Calculated properties

interstitial H near the amorphous-SiO2-on-amorphous-InGaZnO4 interface (model 2), 4.0 Å into the amorphous SiO2 from interface 2, bonded to 1 O at charge +1, bonded to 1 Si at charge -1; HISS (remark: one site in one model; one charge is only metastable; its depth differs with its charge; the same calculation in HSE06 missed its lab check); thermodynamic transition level ε(+1/0) relative to the valence band maximum of amorphous InGaZnO4 6.15 eV; thermodynamic transition level ε(+1/-1) relative to the valence band maximum of amorphous InGaZnO4 4.64 eV
gaseous SrCl2⁺, doublet, cation of: strontium dichloride; ωB97X-D3(BJ); harmonic vibrational frequency of mode 1 of 3 (ascending order) 219 cm-1; harmonic vibrational frequency of mode 2 of 3 (ascending order) 229 cm-1; harmonic vibrational frequency of mode 3 of 3 (ascending order) 325 cm-1
the reaction cyclo[C(CH2CH3)CH2CH2CH2CH2CH]* → cyclo[C(CH2CH3)CH2CH2CH2CHCH]* + H* on Ru(10-15); RPBE//rev-vdW-DF2; reaction barrier measured from the adsorbed reactant 0.10 eV; transition-state energy referenced to the vapor-phase reactant -0.24 eV
adsorbed PH2 on Al-terminated RuAl(100); RPBE//rev-vdW-DF2 (remark: the same calculation in rev-vdW-DF2 missed its lab check); E_f (vs. PH3(g), H2(g)) -0.72 eV
a free-standing (001) film of 6 cation layers cut from polar orthorhombic (Pca21) ZrO2, polar axis c, bare, faces named by its polarization as cut; r2SCAN+rVV10 (remark: not checked against measurements; the film left that phase as it relaxed, and what it became depends on the search); excess normal force per unit width per face along the 5.06 Å cell edge (positive in tension) 0.94 N/m; surface excess stress per side of the slab, at right angles to the 5.06 Å cell axis (negative if compressive) 6.99 N/m; magnitude of the shear component of the excess stress per face along the 5.06 Å axis 3.45 N/m
transition state in the aqueous oxidation of the Si-Si bond of SiH3-SiH3 (a cluster model of silicon) by H2O2 with HCl, 3 further explicit waters, etchant at 1 mol/L, its parts already together, one-step oxidation; at this point: 2 Si-O bonds form, Si-Si breaks, O-O breaks and H transfer; B3LYP-D4/C-PCM; Si(central)–Si(leaving) bond length 2.446 angstrom; abs(ν_imag) 623 cm-1; length of the partially formed Si-O bond 2.616 angstrom; angle between the forming bond and the leaving-group bond 49 °
interstitial H near the interface of SiO2 on 4H-SiC(1-100), 2.0 Å into the 4H-SiC from interface 1, bonded to 1 C + 1 Si at charge +1, bonded to 1 C at charge -1; TASK (remark: one site in one model; shallow levels aren't counted); lowest-formation-energy charge state with the Fermi level at the valence band edge of 4H-SiC 1 e; equilibrium defect charge with E_F aligned to the bottom of the conduction band of 4H-SiC -1 e
amorphous oxide of Ga and Zn in the atomic ratio 5:1, O atom (neighbours Ga at 1.83 Å (which has 4 O), Ga at 1.84 Å (5 O), Zn at 1.96 Å (4 O); 2.4 Å from the defect) at interstitial H (charge 0; as H on metal; nearest metals Zn at 1.9 Å, Ga at 2.2 Å, Ga at 2.8 Å, Ga at 2.9 Å and Ga at 3.0 Å); LAK on r2SCAN geometries (remark: a learned potential made the glass; this form is never the stable one in HSE06); s contribution to the local spin moment in the PAW sphere 0.002 electrons; p-electron spin moment of the atom within its PAW sphere 0.067 electrons
gaseous ZnH(tBu), name: (tert-butyl)hydridozinc; PBE0-D3(BJ)//ωB97X-D3(BJ) (remark: not checked against measurements); vertical ionization potential 8.48 eV; adiabatic ionization energy (AIE) 7.82 eV
low-density amorphous structure of InGaZnO4 at 4.75 grams per cubic centimetre, O atom (bonded to 1 In, 1 Ga and 1 Zn; 3.94 Å from the defect) at interstitial H (charge +1; as a hydroxyl; nearest metals Zn at 2.5 Å, In at 2.6 Å, Ga at 2.6 Å, Zn at 2.6 Å and Zn at 2.8 Å); r²SCAN (remark: such values missed their lab check; a learned potential made the glass; includes a lasting rearrangement of the glass); ¹⁷O quadrupolar coupling constant C_Q 4.27 MHz; asymmetry parameter η of the electric field gradient tensor 0.48
glassy Ga2O3, O atom (bonded to 3 Ga at 1.91 to 1.96 Å), defect-free, quenched sample 4; LAK on r2SCAN geometries (remark: such values missed their lab check; a learned potential made the glass); ¹⁷O quadrupolar coupling constant C_Q 4.64 MHz
intermetallic Lu2Zn17 in R-3m, #166, r2SCAN structure; r2SCAN+SOC; ballistic conductance per unit area across the (0001) plane 0.395 ×10¹⁵ S/m²; ballistic conductance per unit area across the (10-10) plane 0.388 ×10¹⁵ S/m²; ballistic conductance per unit area across the (11-20) plane 0.384 ×10¹⁵ S/m²; ballistic conductance per unit area across the (10-11) plane 0.395 ×10¹⁵ S/m²